Computed values

| compound | symmetry | functional | density of states at the Fermi level [per eV per atom] |
|---|---|---|---|
| Y6RhGa2 | P-62m | DFT-r2SCAN | 0.41 |
| Co2Ni5Ir2 | P-1 | DFT-r2SCAN | 1.02 |
| MnRu3 | P63/mmc, no. 194 | DFT-r2SCAN | 0.71 |
| LaRhTl | P-62m, no. 189 | DFT-r2SCAN | 0.76 |
| ScCoAl2 | Pnma, no. 62 | DFT-r2SCAN | 0.32 |
| La6Ni2Ru | P21/c, no. 14 | DFT-r2SCAN | 0.96 |
| fcc Tl | - | DFT-r2SCAN | 0.59 |
| YMn2GaC | Cmcm, no. 63 | DFT-r2SCAN | 0.32 |
| WB2 | Pmmn, no. 59 | DFT-r2SCAN | 0.14 |
| AgIn | C2/m, no. 12 | DFT-r2SCAN | 0.29 |
| VPt6Zn | P4/mmm | DFT-r2SCAN | 0.79 |
| Y2Co2Ga | Immm, no. 71 | DFT-r2SCAN | 0.35 |
| Fe5NiSi2 | P-4m2, no. 115 | DFT-r2SCAN | 0.59 |
| Fe3IrPt6 | P21/m, no. 11 | DFT-r2SCAN | 0.72 |
| Y4Ir3Ga16 | P4/mmm, no. 123 | DFT-r2SCAN | 0.14 |
| Mn3RuN | Pmmm, no. 47 | DFT-r2SCAN | 0.54 |
| AgRhAsO6 | P-31c, no. 163 | DFT-r2SCAN | 0.48 |
| TlEu2Se3 | Immm | r²SCAN+rVV10 | 1.15 |
| Y3Bi | P42/n, no. 86 | r²SCAN+rVV10 | 0.75 |
| AuSnIrS3 | Cmcm, no. 63 | DFT-r2SCAN | 0.30 |
| LaTiTe3 | C2/m, no. 12 | r²SCAN+rVV10 | 0.23 |
| Zn6Ga2Al | P-1 | DFT-r2SCAN | 0.28 |
| NiPdP | P-62m, no. 189 | DFT-r2SCAN | 0.62 |
| Ca2Ni4ZnSb3 | P-4m2, no. 115 | DFT-r2SCAN | 0.50 |
| CoRuO4 | I41md, no. 109 | r²SCAN+U | 0.40 |
| Mg5Ag4Ga | P4/mmm, no. 123 | DFT-r2SCAN | 0.29 |
| Ca3LaSi8 | P-4m2, no. 115 | DFT-r2SCAN | 0.27 |
| La3Ru4Ge4 | I-43m | DFT-r2SCAN | 0.84 |
| Mn2TaSi | Fm-3m | DFT-r2SCAN | 0.67 |
| Pd3AuSn | C2/c, no. 15 | DFT-r2SCAN | 0.38 |
| Au2InSb | P-6m2, no. 187 | DFT-r2SCAN | 0.32 |
| YSc2Ni2 | P4/mbm | DFT-r2SCAN | 0.92 |